crystal & space group & case & method & result \\
\hline
FeIn2TeO8 & Cmmm & at 600 K & r2SCAN+U & a-axis lattice thermal conductivity 6.4 W/mK; b-axis lattice thermal conductivity 4.0 W/mK; phonon thermal conductivity parallel to c 5.8 W/mK \\
RbGaSbH & P3m1 & at 300 K & r2SCAN+rVV10 & lattice thermal conductivity 3.5 W/mK; phonon thermal conductivity of the isotopically pure crystal 3.6 W/mK; lattice contribution to the thermal conductivity with 100 nm grains 2.8 W/mK; lattice thermal diffusivity 2.8 mm²/s; volumetric specific heat at constant volume 1.28 MJ/(m³ K); anharmonic phonon linewidth as a percentage of phonon frequency (weighted by heat capacity) 1.5 \\